Simulation summary

| crystal | space group | theory | result |
|---|---|---|---|
| BiBO3 | R3m | r²SCAN | crystal density 7.20 g/cm3; E_compound − E_competing phases 44 meV per atom; cohesive energy 5.31 eV atom⁻¹ |
| PbAg4P10 | R3m | r²SCAN | crystal density 4.94 g/cm3; E_compound − E_competing phases -17 meV per atom; cohesive energy 3.28 eV atom⁻¹ |
| Au2ThP2 | P-3m1 | r²SCAN | crystal density 10.96 g/cm3; E_compound − E_competing phases 56 meV per atom; cohesive energy 4.66 eV atom⁻¹ |
| PbBa3S4 | I4/mmm | r²SCAN | crystal density 4.92 g/cm3; E_compound − E_competing phases 15 meV per atom; cohesive energy 4.57 eV atom⁻¹ |
| YAlC | Cmcm | r²SCAN | crystal density 4.33 g/cm3; E_compound − E_competing phases 3 meV per atom; Fermi-level density of states 0.12 per eV per atom |
| Sc2HfMo | Fm-3m | GGA-PBEsol | crystal density 7.76 g/cm3; Fermi-level density of states 1.78 per eV per atom |
| Zr3Ge2 | P4/mbm | r²SCAN | crystal density 7.14 g/cm3; E_compound − E_competing phases -4 meV per atom; cohesive energy 5.85 eV atom⁻¹; Fermi-level density of states 0.76 per eV per atom |
| WNbKO6 | Pnma | r²SCAN | crystal density 4.86 g/cm3; E_compound − E_competing phases 8 meV per atom; cohesive energy 6.18 eV atom⁻¹ |
| Al7Ti2C | R-3m | GGA-PBEsol | crystal density 3.19 g/cm3; Fermi-level density of states 0.48 per eV per atom |
| Sc2Au2Sn | P4/mbm | r²SCAN | crystal density 9.83 g/cm3; E_compound − E_competing phases 50 meV per atom; cohesive energy 4.44 eV atom⁻¹; Fermi-level density of states 0.34 per eV per atom |
| Pd5Cs6Se12 | P-1 | r²SCAN+rVV10 | crystal density 5.09 g/cm3; E_compound − E_competing phases 57 meV per atom; cohesive energy 3.38 eV atom⁻¹ |
| NdGdB2O6 | P21/m | r²SCAN | crystal density 6.10 g/cm3; E_compound − E_competing phases 19 meV per atom |